First-principles data

We ran r2SCAN + transition-state theory with r2SCAN vibrations on Al₆Re (Cmcm) (at stoichiometry) (remark: this method missed its lab check on diffusion in compounds; a lower path may exist) and found that its activation energy for net-transport (non-tracer) diffusion of whole formula units along the b axis at 300 °C is 4.13 eV, its base-10 logarithm of the formula-unit diffusion coefficient for net, non-tracer transport along [010], in cm²/s, at 100 °C is -53.1, its base-10 logarithm of the formula-unit diffusion coefficient for net, non-tracer transport along [010], in cm²/s, at 300 °C is -33.7, its base-10 logarithm of the formula-unit diffusion coefficient for net, non-tracer transport along [010], in cm²/s, at 400 °C is -28.3, its pre-exponential factor of the net-transport (non-tracer) diffusion coefficient of whole formula units along the b axis is 400 cm²/s and its diffusional activation volume, net transport of stoichiometric formula units rather than tracer, b direction is -0.95 atomic volumes.
When WSi₂ (I4/mmm) (0.2 at.% Si-rich) is calculated with RPBE + transition-state theory with r2SCAN vibrations (remark: the same calculation in r2SCAN missed its lab check on diffusion in compounds; a lower path may exist; may not be converged with the cell's size), the activation energy for net-transport (non-tracer) diffusion of whole formula units in the basal plane at 300 °C is 5.06 eV, the common logarithm of the basal-plane net-transport diffusivity (not the tracer value) of whole formula units in cm²/s at 100 °C is -71.1, the common logarithm of the basal-plane net-transport diffusivity (not the tracer value) of whole formula units in cm²/s at 300 °C is -47.2 and the common logarithm of the basal-plane net-transport diffusivity (not the tracer value) of whole formula units in cm²/s at 400 °C is -40.6.